{"formula": "strontium chloride", "case": "(010)-oriented film, thickness t ≈ 13 Å", "xc": "revPBE+D3(BJ)", "electron affinity (EA) [eV]": 2.10}
{"formula": "M'-type yttrium tantalate", "case": "Y_Ta^{×} center, 24-atom supercell", "xc": "optB88-vdW", "net μ_spin per cell [Bohr magnetons]": 2, "largest atomic spin magnetic moment [Bohr magnetons]": 0.446}
{"formula": "Mg4AsCl5", "sg": "P-62m, no. 189", "xc": "DFT (LDA)", "incompressibility [GPa]": 42}
{"formula": "tin carbide", "sg": "P63mc, no. 186", "case": "V_Sn^{×} center (site 4 of 4), 48-atom supercell", "xc": "HSE06+D3(BJ)", "remark": "doubtful", "net μ_spin per cell [Bohr magnetons]": 4}
{"formula": "tetragonal tungsten disilicide", "case": "Mo_W center, on 1 of 9 sublattice sites", "xc": "DFT-PBE", "substitution energy [eV]": -0.48}
{"formula": "HfWO5", "sg": "Pm, no. 6", "case": "ε_biaxial = -1%, strain plane (001) in the ordered-cell basis", "xc": "DFT-PBEsol", "remark": "doubtful: the average over energy may be far from the value at the Fermi level itself, and can even change the other way", "DOS within ~0.4 eV of EF [states/eV per atom]": 0.041}
{"formula": "Zn4SeS2Te", "sg": "Amm2, no. 38", "xc": "DFT-PBEsol", "average electron effective mass [m_0]": 0.12}
{"formula": "Al3AsSb2(010) slab", "sg": "Imm2, no. 44", "case": "film thickness 12.7 Å", "xc": "PBE+D3(BJ)", "electron affinity (EA) [eV]": 4.17}
{"formula": "HfWC2", "sg": "P-6m2, no. 187", "xc": "DFT-PBE", "calculated band gap Eg [eV]": 0.00}
{"formula": "ZrSnSSe3", "case": "two-dimensional crystal", "xc": "DFT-PBE", "DOS within ~0.4 eV of EF [states/eV per atom]": 0.175}
{"formula": "Cd2SSe", "sg": "P-4m2, no. 115", "case": "P_Se center, on 1 of 8 sublattice sites", "xc": "DFT (LDA)", "remark": "doubtful: it includes the strain energy of another functional's geometry", "substitution energy [eV]": 2.07}
{"formula": "Co4NiSi10", "sg": "P-1", "xc": "DFT-PBE", "a-axis lattice constant [Å]": 3.793, "b [Å]": 6.568, "lattice parameter c [Å]": 8.499}